{"formula": "TiWMn₂ intermetallic", "sg": "Fm3̄m", "xc": "r2SCAN", "unscreened plasma energy of the conduction electrons [eV]": 3.58, "first (lowest) plasmon energy [eV]": 10.98, "solar absorptance of an opaque sample [%]": 40, "fraction of daylight transmitted by a 10-nm-thick film [%]": 8, "mean interband ε″ (800–2500 nm)": 21}
{"formula": "V2Co2Zn", "sg": "P4/mbm", "xc": "r2SCAN", "R(450 nm) [%]": 60, "R(550 nm) [%]": 60, "R(633 nm) [%]": 62, "R(650 nm) [%]": 63}